Calculated properties

When scandium bismuth arsenide (Sc3BiAs) in P4/nmm, No. 129 is calculated with r²SCAN, the formation energy is -1.00 eV per atom. We ran HSE on MgNi2Si2 in P-3m1 and found that its formation energy is -0.43 eV per atom. When Li3Ni2 in R-3m is calculated with r²SCAN, the formation energy is 0.09 eV per atom. We ran r²SCAN on calcium tungsten nitride (CaWN2) in P2_1/m, No. 11 and found that its formation energy is -0.93 eV per atom. When Hg2Be2AuAlTe6 in C2 is calculated with r²SCAN+rVV10, the formation energy is -0.29 eV per atom. We ran r²SCAN+rVV10 on CoRhAl2 intermetallic in Fm-3m, No. 225 and found that its formation energy is -0.82 eV per atom. We ran r²SCANh on lanthanum terbium iridium oxide (La16TbIr15O48) in P1, No. 1 and found that its formation energy is -2.34 eV per atom. When MgBaLiSiN3 in C2/m, No. 12 is calculated with r²SCAN+rVV10, the formation energy is -1.12 eV per atom. When tantalum selenide (Ta5Se2) in I4/mmm, No. 139 is calculated with r²SCAN+D4, the formation energy is -0.47 eV per atom. When hafnium oxide (Hf3O) in Cmmm, No. 65 is calculated with r²SCAN, the formation energy is -1.44 eV per atom. We ran r²SCAN+rVV10 on ZnNa2H2Te in Imm2, No. 44 and found that its formation energy is -0.49 eV per atom. When NdPaO4 in R-3m is calculated with r²SCAN, the formation energy is -3.96 eV per atom. When lithium titanium nitride (Li11Ti24N36) in Pmmm, No. 47 is calculated with r²SCAN, the formation energy is -1.59 eV per atom. When Ta2Te2O11 in P-1, No. 2 is calculated with r²SCAN, the formation energy is -1.90 eV per atom. When Ga3Cd2As3Se2 in Imm2, No. 44 is calculated with r²SCAN+rVV10, the formation energy is -0.53 eV per atom. Experiment gives SmAlO3 (Pnma) a formation enthalpy of -1790 kJ/mol (perovskite, 298 K). We ran r²SCAN on SmAlO3 in Pnma and found that its formation energy is -3.61 eV per atom.